At the r²SCAN+rVV10//rev-vdW-DF2 level, the sublimation 1/4 Na4(C8H6F6NO)4(s) → NaC8F6H6NO(g) (C8H6F6NO has SMILES C=CCN=C(C=C([O-])C(F)(F)F)C(F)(F)F) (molecular crystal in P21/c with Z = 4 in the primitive cell, ordered approximant of a disordered structure) (remark: the same calculation in rev-vdW-DF2 missed its lab check on differences between like compounds) shows a static sublimation energy (no vibrations) of 178.4 kJ/mol and a sublimation enthalpy at 298 K (estimated as the static energy minus 2RT) of 173.4 kJ/mol. At the PBE0-D4//rev-vdW-DF2 level, solid In(C8H18PS2)3 (C8H18PS2 has SMILES CC(C)CP(=S)([S-])CC(C)C) (molecular solid, space group: R-3, formula units per primitive cell: 2) (remark: the same calculation in rev-vdW-DF2 missed its lab check on differences between like compounds) shows a static sublimation energy (no vibrations) of 178.7 kJ/mol, a sublimation enthalpy at 298 K of 175.9 kJ/mol and a D4 dispersion part of the static sublimation energy of 193.2 kJ/mol. At the PBE0-D4//rev-vdW-DF2 level, solid Al(hfac)(Me)2 (hypothetical molecular crystal isostructural with the In analogue, space group I41/a, 8 f.u. per primitive cell, ordered approximation to a disordered crystal) (remark: the same calculation in rev-vdW-DF2 missed its lab check on differences between like compounds) shows a static sublimation energy (no vibrations) of 55.2 kJ/mol, a sublimation enthalpy at 298 K (estimated as the static energy minus 2RT) of 50.3 kJ/mol and a D4 dispersion part of the static sublimation energy of 67.8 kJ/mol. According to r²SCAN+rVV10//rev-vdW-DF2, the sublimation 1/2 Cd2(C12H28NP2Se2)2(Me)2(s) → CdC13H31NP2Se2(g) (C12H28NP2Se2 has SMILES CC(C)P(=[Se])(N=P([Se-])(C(C)C)C(C)C)C(C)C) (1 formula unit per primitive cell of the P-1 molecular crystal) (remark: the same calculation in rev-vdW-DF2 missed its lab check on differences between like compounds) has a static sublimation energy (no vibrations) of 158.2 kJ/mol and a sublimation enthalpy at 298 K of 154.0 kJ/mol.